Calculated properties

When KBiF6 (R-3m) is calculated with r2SCAN, the net magnetization is 0.0 μB/atom.

When GaAs-based alloy (AlAs fraction: 36%, dopant: Be, doping level: 10^19.9/cm³, growth temp.: 900 °C, anion share: 0.7) is calculated with VASP (PBEsol with hybrid band edges), the log₁₀(p/cm⁻³) is 19.59 and the chemical potential excess over saturation is -0.0799 eV.